First-principles data

Within r²SCAN, an O atom (bonded to 1 Ga and 3 Zn; to 1 Ga and 2 Zn without the defect; 3.07 Å from the defect) at an O vacancy holding one H (charge +1; as H on metal; the missing O was bonded to 2 In and 2 Zn; nearest metals Zn at 1.7 Å, In at 2.3 Å, Zn at 2.4 Å, In at 2.8 Å and Zn at 4.3 Å) in a-InGaZnO4 at a low density of 5.24 g/cm³ (remark: not checked against measurements; a learned potential made the glass; includes a lasting rearrangement of the glass; without the cell's charged background, about 0.2 eV higher per unit of positive charge; with the core hole its sign may differ) is found to have an initial-state chemical shift of the O 1s binding energy from its mean in the defect-free film of 0.70 eV and an initial-state ΔBE(O 1s) vs. the same atom without the defect of 0.51 eV.